Calculations on the (201) surface plane of Sc4BSe3 in Cmmm with r2SCAN yield a surface energy of 0.7 J/m^2.
Calculations on the (10-10) surface plane of SrSn3O4 in P-62c with r2SCAN yield a surface energy of 0.4 J/m^2.
With r2SCAN, we obtain for the (001) surface plane of CuCdAuSiSe4 in I-4 (remark: perhaps lowered by a distortion) a surface energy of 0.9 J/m^2.
With r2SCAN, we obtain for the (110) surface plane of AgCuHgSnTe4 in I-4 a surface energy of 0.3 J/m^2.
Calculations on the (11-1) surface of FeSiB in C2/m with r2SCAN yield a surface energy of 1.8 J/m^2.
With r2SCAN, we obtain for the (100) surface plane of Zr3TiGe4O12 in Pm (remark: may be polar) a surface energy of 1.2 J/m^2.
Calculations on the (001) surface of FeAl3 in P42/mnm (no spin) with r2SCAN (remark: may be polar) yield a surface energy of 2.1 J/m^2.
Calculations on the (0001) surface plane of Cu5In in P-62m with r2SCAN yield a surface energy of 1.3 J/m^2.
Calculations on the (332) surface plane of Mg2Au in I4/mcm with r2SCAN yield a surface energy of 0.9 J/m^2.
Calculations on the (10-12) surface plane of hafnium nitride in P63/mmc with r2SCAN yield a surface energy of 2.1 J/m^2.
Calculations on the (10-17) surface plane of ordered Ba0.5Sr0.5O in R-3m with r2SCAN yield a surface energy of 0.7 J/m^2.
With r2SCAN, we obtain for the (10-11) surface plane of Ca9Pb3O2 in P-3m1 (remark: may be polar) a surface energy of 0.9 J/m^2.
With r2SCAN, we obtain for the (11-20) surface plane of Ni2Ga in P63/mmc (no spin) a surface energy of 1.8 J/m^2.
Calculations on the (21-30) surface plane of Ni6GeSb in P-6m2 (no spin) with r2SCAN yield a surface energy of 1.6 J/m^2.
Calculations on the (103) surface plane of PbZrS3 in Pnma with r2SCAN+rVV10 yield a surface energy of 0.4 J/m^2.
With r2SCAN+U, we obtain for the (01-12) surface plane of NiSnF6 in R-3 a surface energy of 0.5 J/m^2.
Calculations on the (100) surface plane of CuMnGaS3 in Cm with r2SCAN (remark: may be polar) yield a surface energy of 0.7 J/m^2.
With r2SCAN, we obtain for the (101) surface plane of AgZn2AlO4 in I-42m (remark: may be polar) a surface energy of 1.3 J/m^2.
With r2SCAN+D4, we obtain for the (0001) surface plane of HgP4 in P-3m1 a surface energy of 0.1 J/m^2.
Calculations on the (112) surface plane of Sb2OSe2 in P4/nmm with r2SCAN+rVV10 (remark: perhaps lowered by a distortion) yield a surface energy of 0.3 J/m^2.
Calculations on the (001) surface plane of PbZrO4 in P-421m with r2SCAN+rVV10 yield a surface energy of 1.4 J/m^2.
Calculations on the (105) surface of AgRuO4 in I41/a with r2SCAN yield a surface energy of 0.4 J/m^2.
Calculations on the (201) surface plane of SrMg6MnO8 in P4/mmm with r2SCAN+U (remark: may be polar) yield a surface energy of 0.7 J/m^2.
With r2SCAN, we obtain for the (110) surface plane of Cd2SnSiP4 in I-4 a surface energy of 0.8 J/m^2.